Computed values

YMn2O5 (Pbam) was studied in Boltzmann equation in r2SCAN+U, where its relative contribution of phonon coherences to the lattice thermal conductivity at 300 K (BTE, r2SCAN+U) equals 4.00 % and its mean relative phonon linewidth at 300 K (BTE, r2SCAN+U) equals 1.00 %.
Within Boltzmann equation in r2SCAN+U, Co2As2O5 (P-1, no. 2) is found to have a relative contribution of phonon coherences to the lattice thermal conductivity at 300 K (BTE, r2SCAN+U) of 18.31 % and a mean relative phonon linewidth at 300 K (BTE, r2SCAN+U) of 3.14 %.
Within Boltzmann equation in r2SCAN+U, TlCu5V3O13 (thallium copper vanadium oxide) (P-1, no. 2) is found to have a relative contribution of phonon coherences to the lattice thermal conductivity at 300 K (BTE, r2SCAN+U) of 50.08 % and a r2SCAN+U average phonon linewidth-to-frequency ratio at 300 K of 4.9 %.
Within Boltzmann equation in r2SCAN+U, MgNiSi2O6 (C2/c, no. 15) is found to have a relative contribution of phonon coherences to the lattice thermal conductivity at 300 K (BTE, r2SCAN+U) of 4.00 % and a mean relative phonon linewidth at 300 K (BTE, r2SCAN+U) of 1.00 %.
BaLaSmCuO5 (Cmmm, no. 65) was studied in Boltzmann equation in r2SCAN+U, where its relative contribution of phonon coherences to the lattice thermal conductivity at 300 K (BTE, r2SCAN+U) equals 16.16 % and its mean relative phonon linewidth at 300 K (BTE, r2SCAN+U) equals 3.05 %.
La2MgNiO6 (R-3) was studied in Boltzmann equation in r2SCAN+U, where its relative contribution of phonon coherences to the lattice thermal conductivity at 300 K (BTE, r2SCAN+U) equals 11.85 %, its ratio of maximum to minimum directional lattice thermal conductivity at 300 K from the Boltzmann transport equation with r2SCAN+U equals 1.26, its κ_lat along the lowest-conductivity axis (T = 300 K, BTE, r²SCAN+U) equals 2.73 W/(m K), its mean relative phonon linewidth at 300 K (BTE, r2SCAN+U) equals 2.67 % and its average lattice thermal conductivity at 300 K from the Boltzmann transport equation with r2SCAN+U equals 2.96 W/(m K).
Li4Mn3O8 (lithium manganese oxide) (R-3m, no. 166) was studied in Boltzmann equation in r2SCAN+U, where its relative contribution of phonon coherences to the lattice thermal conductivity at 300 K (BTE, r2SCAN+U) equals 4.59 % and its mean relative phonon linewidth at 300 K (BTE, r2SCAN+U) equals 2.42 %.
Within Boltzmann equation in r2SCAN+U+rVV10, In2V2O7 (C2/m) is found to have a relative contribution of phonon coherences to the lattice thermal conductivity at 300 K (BTE, r2SCAN+U) of 10.44 % and a mean relative phonon linewidth at 300 K (BTE, r2SCAN+U) of 3.44 %.
MgNiMn3O8 (R-3m) was studied in Boltzmann equation in r2SCAN+U, where its relative contribution of phonon coherences to the lattice thermal conductivity at 300 K (BTE, r2SCAN+U) equals 1.91 % and its r2SCAN+U average phonon linewidth-to-frequency ratio at 300 K equals 0.9 %.
BaY2NiO5 (Immm) was studied in Boltzmann equation in r2SCAN+U, where its relative contribution of phonon coherences to the lattice thermal conductivity at 300 K (BTE, r2SCAN+U) equals 14.84 % and its mean relative phonon linewidth at 300 K (BTE, r2SCAN+U) equals 4.45 %.
Ti3V2O9 (titanium vanadium oxide) (C2/c, no. 15) was studied in Boltzmann equation in r2SCAN+U, where its relative contribution of phonon coherences to the lattice thermal conductivity at 300 K (BTE, r2SCAN+U) equals 14.39 % and its mean relative phonon linewidth at 300 K (BTE, r2SCAN+U) equals 2.44 %.
NaV3O5(PO4)2 (Pna21) was studied in Boltzmann equation in r2SCAN+U, where its relative contribution of phonon coherences to the lattice thermal conductivity at 300 K (BTE, r2SCAN+U) equals 51.00 % and its mean relative phonon linewidth at 300 K (BTE, r2SCAN+U) equals 3.21 %.